Computed values

Calculations on Cr4K3F12 (space group R-3, no. 148) with r2SCAN+U+rVV10 yield a calculated smallest direct gap of 1.05 eV.

With r2SCAN meta-GGA, we obtain for Co4Fe2B3 (space group I4/mcm, no. 140) a site magnetic moment (max.) of 2.52 μB, a spontaneous magnetization of 1.50 T, a Fermi-level spin polarization magnitude of 64 % and an E(lowest non-FM order) − E(FM) of 43 meV per magnetic atom.